Computed values

formula	symmetry	system	theory	remark	result
surface formed by adsorbing HF on bare rutile GeO2(110) at an areal density of 2.8 nm⁻²	-	1.07 nm² cell	r2SCAN+rVV10	sensitive to the slab's thickness	mean net atomic charge (Bader) before modification, surface O that gains 1 added H neighbors -1.23 e; Q_Bader (mean, after modification) of surface O bonded to 1 added H -1.24 e; dbb(O–Ge), mean over intact back bonds, before modification, surface O bonded to 1 added H 1.787 angstrom; average backbond length to Ge after the modification for surface O bound to 1 of the added H (intact backbonds only) 1.922 angstrom
outward diffusion of N at the Mo(100) surface	-	1.3 N atoms/nm², from its most stable site 2.15 to 4.3 Å deep to that up to 2.15 Å deep	rev-vdW-DF2 + harmonic transition-state theory	this method missed its lab check	log₁₀ k (T = 200 °C, k in s⁻¹) 2.8; log₁₀ k (T = 300 °C, k in s⁻¹) 4.6; log₁₀ k (T = 400 °C, k in s⁻¹) 5.8
β-ZrF4 (100) facet	-	ligand transfer F* + Al(CH3)3 → CH3* + AlF(CH3)2, which hands CH3 to a top Zr atom (originally bonded to 6 F), 1.54 nm² cell	HSE06-D3(BJ)//r2SCAN+rVV10	not checked against measurements	lowest bound-state energy found, referenced to the separated reactants -1.79 eV; reaction energy from the strongest-bound state located to the separated products 2.01 eV
amorphous multicomponent oxide with In, Ga and Zn cations in a mole ratio of 3:1:1	-	O atom (bonded to 2 In and 1 Ga; 2.80 Å from the defect) at interstitial H (charge -1; as H on metal; nearest metals Zn at 1.6 Å, In at 2.0 Å, In at 2.7 Å, Ga at 3.1 Å and In at 3.4 Å)	DFT-r2SCAN	not checked against measurements; a learned potential made the glass; usually not the lowest form at this charge; without the cell's charged background, about 0.2 eV higher per unit of positive charge; with the core hole its sign may differ	initial-state O 1s core-level shift (CLS) from the mean O binding energy in the defect-free film 0.06 eV; initial-state chemical shift of the O 1s XPS binding energy from the same atom's defect-free value -0.02 eV
solid Gd(C12H22NO2)3 (C12H22NO2 has SMILES CCC(C=C([O-])C(C)(C)C)=NCCOC)	-	molecular crystal, space group P-1, 2 formula units per primitive cell, hypothetical packing copied from the Nd analogue	rev-vdW-DF2	this method missed its lab check on differences between like compounds; melting and decomposition are ignored; this method overstates metal-organics' vapor pressures, on average over tenfold; this functional's sublimation energies depend on the pseudopotentials	log₁₀[p_vap(25 °C)/Pa] -12.6; log₁₀[p_vap(225 °C)/Pa] 0.3; log₁₀[p_vap(275 °C)/Pa] 2.0; log₁₀[p_vap(325 °C)/Pa] 3.4; sublimation temperature at 1 Torr vapor pressure 553 K
reaction CuH* → Cu* + H* on Al/Cu-terminated θ-CuAl2(101)	-	-	rev-vdW-DF2	this method puts whole depositions too far uphill	reaction energy at infinite separation of the adsorbed species -0.14 eV
dinickel silicide	Pnma	Ti_Si center, rich limits set by the pure elements or spontaneous vacancies, ignoring other compounds	optB86b-vdW on r2SCAN geometries	not checked against measurements	solution energy of Ti under Ni-rich conditions, relative to bulk Ti -1.16 eV; solution energy of Ti under Si-rich conditions, relative to bulk Ti 0.45 eV
Zn-substituted AlSb (F-43m, 3.12% Zn occupancy on the Al site, 5.4×10²⁰ cm⁻³)	-	periodic array of neutral dopants, at the undoped r2SCAN+rVV10 lattice, no spin-orbit coupling	TASK on r2SCAN geometries	the same calculation in HSE06 missed its lab check	calculated change in Eg with doping (host-like valence edge to host-like conduction edge) -0.045 eV